Calculations on the reaction O-H* + InMe3 → O-InMe2* + CH4 (first ligand exchange) on dried amorphous SiO2, with strained, exposed Si and 1.4 free OH per nm² (1.45 nm² cell) with r²SCAN+rVV10 (remark: not checked against measurements; may bind too strongly, as part of the slab is held; one patch of a glass that a learned potential made) yield an energy change on reactant adsorption (adsorbed minus separated) of -0.85 eV.
With HSE06-D3(BJ)//r²SCAN+rVV10, we obtain for the etch step (*N)SiF3 + HCl(g) → *NH + SiClF3(g) (HCl breaking the last Si-N back bond; once the site has reacted with 2 HF) on β-Si3N4(0001) with 6.0 OH and 6.0 NH per nm² (1.50 nm² cell) (remark: not checked against measurements; a proton is already shared or passed in the adsorbed state; other bonds change too; the reference surface relaxed to a lower form; the surface is metastable, as it has a lower form) an energy change on adsorption of the intact reactant (negative if bound) of -0.89 eV.
Calculations on the ligand transfer O* + SiF4 → O-SiF3* + F*, which hands F to a top Zr atom (originally bonded to 6 O) on pristine monoclinic ZrO2(-111) (1.33 nm² cell) with ωB97M-V//r²SCAN+rVV10 (remark: not checked against measurements) yield an energy of adsorption before the reaction step (negative if bound) of -2.09 eV and a product energy with respect to the separated reactants of -2.20 eV.
Calculations on the reaction SiH3(NiPr2) → SiH3* + NiPr2* (dissociative adsorption) on bare GaN(10-10) (0.99 nm² cell) with HSE06-D3(BJ)//r²SCAN+rVV10 (remark: not checked against measurements) yield an energy change on reactant adsorption (adsorbed minus separated) of -1.54 eV.